compound & space group & system & functional & result \\
\hline
orthorhombic Cs$_{3}$Y$_{3}$HgCd$_{2}$Se$_{9}$ & #63 & neutral selenium vacancy & r²SCAN+rVV10 & change of the net moment by a vacancy 0.00 μB \\
Sr3Ga2P4 & C2/c & - & r²SCAN & magnetic moment 0.00 μB/atom \\
rhombohedral HgGaSbTe(11-20) & #160 & - & r²SCAN & ionization potential 4.91 eV \\
alpha-Ba$_{2}$ZrF$_{8}$ & - & start: r²SCAN & GW (G0W0 from r²SCAN) & calculated band gap 10.53 eV \\